DFT results

| compound | symmetry | system | theory | remark | result |
|---|---|---|---|---|---|
| MoPt2Ag | P4/mmm | neutral Ag-on-Mo antisite, 32 atoms/cell | HSE | - | mean density of states in a window of roughly ±0.4 eV centred on EF 0.485 states/eV per atom |
| W2Re2SSe7 | P1 | neutral W-on-Se antisite (site 3 of 7), 24 atoms/cell | mTASK | doubtful: the cells may differ in a second way, such as a distortion that only some of them made, so their differences needn't come from the stated change | mean density of states in a window of roughly ±0.4 eV centred on EF 0.313 states/eV per atom |
| Ba8AuN2 | C2/m | - | AM05 | - | mean density of states in a window of roughly ±0.4 eV centred on EF 0.577 states/eV per atom |
| HfZrGa6 | P4/mmm | neutral Hf-on-Ga antisite (next to 8 Ga and 4 Zr), 32 atoms/cell | HSE12s | - | mean density of states in a window of roughly ±0.4 eV centred on EF 0.317 states/eV per atom |
| V4InC2Sb | P-6m2 | Zr substituting for V (site 2 of 2), 1 in 16 | optB88-vdW | - | mean density of states in a window of roughly ±0.4 eV centred on EF 0.760 states/eV per atom |
| LaPt4Zn6 | P-6m2 | neutral missing Pt atom (10-fold site), 33 atoms/cell | HSE | - | mean density of states in a window of roughly ±0.4 eV centred on EF 0.313 states/eV per atom |
| TiW2Mn | F-43m | Fe substituting for Mn, 1 in 8 | optB88-vdW | - | mean density of states in a window of roughly ±0.4 eV centred on EF 0.665 states/eV per atom |
| TiNb2Ni3Cu3Al3 | Imm2 | - | r2SCAN+rVV10 | - | mean density of states in a window of roughly ±0.4 eV centred on EF 0.393 states/eV per atom; enthalpy of mixing ΔH_mix from the F-43m end members TiNiCuAl and NbNiCuAl -15.03 meV per atom |
| Mn3FeCoGe3 | P6322 | - | GGA-PBEsol | - | mean density of states in a window of roughly ±0.4 eV centred on EF 0.911 states/eV per atom; spin polarisation in the vicinity of the Fermi level -47.36 %; maximum atom-resolved spin moment 2.838 Bohr magnetons; enthalpy of mixing ΔH_mix from the P63/mcm end members Mn3Fe2Ge3 and Mn3Co2Ge3 17.19 meV per atom |
| Ni3Au2CuSn2 | Pm | neutral missing Au atom (next to 2 Au, 6 Ni and 4 Sn), 32 atoms/cell | HSE | - | mean density of states in a window of roughly ±0.4 eV centred on EF 0.379 states/eV per atom |
| In4Se3S2 | C2/m | Sb substituting for Se (5-fold site), 16.7% Sb | WC | - | mean density of states in a window of roughly ±0.4 eV centred on EF 0.238 states/eV per atom |
| TiNbMoCu | F-43m | - | WC | - | mean density of states in a window of roughly ±0.4 eV centred on EF 0.898 states/eV per atom |
| Zr3TiAu4In8 | I4/mmm | - | vdW-DF2 | - | mean density of states in a window of roughly ±0.4 eV centred on EF 0.476 states/eV per atom |
| AuCu2Sn3 | P-3m1 | neutral Au interstitial, 36-atom cell | optB88-vdW | - | mean density of states in a window of roughly ±0.4 eV centred on EF 0.317 states/eV per atom |
| La4Rh | I41/amd | - | N12 | - | mean density of states in a window of roughly ±0.4 eV centred on EF 1.515 states/eV per atom |
| Ca3Pd2Ag7 | C2/m | - | r²SCAN | - | mean density of states in a window of roughly ±0.4 eV centred on EF 0.388 states/eV per atom |